{"formula": "Hf2RuRh", "sg": "Fm-3m, no. 225", "case": "neutral hydrogen interstitial, relative to the pure elements, supercell of 32 atoms", "xc": "PET-MAD-S 1.6 (machine-learned potential)", "formation energy E_f [eV]": 0.08}
{"formula": "VCrMnGe", "sg": "F-43m, no. 216", "case": "neutral antisite chromium on the vanadium sublattice, relative to the pure elements, supercell of 32 atoms", "xc": "r²SCAN+rVV10", "remark": "doubtful: it includes the strain energy of another functional's geometry", "formation energy E_f [eV]": 1.53}
{"formula": "La2Au3Zn6", "sg": "P31m", "case": "neutral La vacancy, 33-atom cell, from the pure elements", "xc": "PBEsol", "formation energy E_f [eV]": 3.29}
{"formula": "CaCo3B2", "sg": "P6/mmm, no. 191", "case": "neutral vacant boron site, relative to the pure elements, supercell of 36 atoms", "xc": "PBEsol", "formation energy E_f [eV]": 2.09}